tetradymite-type Sb₂SeTe₂ (shear strain of +6.75% between the [11̄00] and [0001] directions) was studied in optB88-vdW, where its softest optical mode frequency at q = 0 (negative if unstable) equals 41.18 cm⁻¹.
Within DFT-r2SCAN, Ba₃O₂S (space group P3̄m1) is found to have a softest optical mode frequency at q = 0 (negative if unstable) of 46.64 cm⁻¹.
Nb2RuCu (space group P4/mmm) was studied in HISS, where its softest optical mode frequency at q = 0 (negative if unstable) equals 141.3 cm⁻¹.
AgAlS₂ (space group P4₂/m) (keeping the AgAlSe₂ lattice) was studied in DFT-PBEsol, where its softest optical mode frequency at q = 0 (negative if unstable) equals 43.84 cm⁻¹.
CaZrGeO5 (space group C2/c) (+0.8% biaxial strain in the (001) plane) was studied in DFT-PBEsol, where its softest optical mode frequency at q = 0 (negative if unstable) equals -32.30 cm⁻¹, its average electronic part of the relative permittivity equals 3.942 and its static refractive index n(0) averaged over directions equals 1.985.
ordered AlP₀.₆As₀.₄ (space group Imm2) was studied in PET-MAD-S 1.6+D3(BJ) (machine-learned potential), where its softest optical mode frequency at q = 0 (negative if unstable) equals 88.18 cm⁻¹, its lattice thermal conductivity (κ_xx + κ_yy + κ_zz)/3 at 300 K equals 45.50 W/mK and its Tr(κ_L)/3 at 300 K with zero isotopic mass variance equals 45.50 W/mK.
As measured, ZnSiN2 (Pna21) has a refractive index of 2.179 (film, at 676.4 nm, in the basal plane, TE min guided mode, assumed to be n_x). Within DFT-r2SCAN, chalcopyrite ZnSiN₂ is found to have a softest optical mode frequency at q = 0 (negative if unstable) of 185.1 cm⁻¹, an average electronic part of the relative permittivity of 4.851, a static refractive index n(0) averaged over directions of 2.203 and a double refraction (n_e − n_o) of -0.032.
Within DFT-PBEsol, AlB₃P₃As (space group Pm) is found to have a softest optical mode frequency at q = 0 (negative if unstable) of 74.54 cm⁻¹.
Within PET-OMat-S (machine-learned potential), ZrHfNbN₃ (space group P3m1) (biaxially strained by -2.25% in the (0001) plane, cell otherwise fixed) is found to have a softest optical mode frequency at q = 0 (negative if unstable) of 125.1 cm⁻¹.
B4N2PAs (space group P3m1) (+0.75% shear strain between [11-20] and [0001]) was studied in DFT-r2SCAN, where its softest optical mode frequency at q = 0 (negative if unstable) equals 133.4 cm⁻¹.
Within SevenNet-0 (machine-learned potential), SrSWO₆ (space group P3) is found to have a softest optical mode frequency at q = 0 (negative if unstable) of 61.94 cm⁻¹.
VCrIr₃Co₃ (space group P6̄m2) was studied in DFT-PBEsol, where its softest optical mode frequency at q = 0 (negative if unstable) equals 95.23 cm⁻¹.
L12 Au₃Cu (-3% [111] uniaxial strain) was studied in DFT-HSE06, where its softest optical mode frequency at q = 0 (negative if unstable) equals 80.56 cm⁻¹.
Within DFT-r2SCAN, CuAu₂AsS₄ (space group I4̄2m) (keeping the CuAu₂AsSe₄ lattice) is found to have a softest optical mode frequency at q = 0 (negative if unstable) of -83.54 cm⁻¹.
Ta2CoRu5 (space group I4/mmm) (at 3 GPa) was studied in DFT-r2SCAN, where its softest optical mode frequency at q = 0 (negative if unstable) equals 66.81 cm⁻¹.
Within MACE-MPA-0 (machine-learned potential), Rh₄Ni (space group I4/m) is found to have a softest optical mode frequency at q = 0 (negative if unstable) of 130.4 cm⁻¹.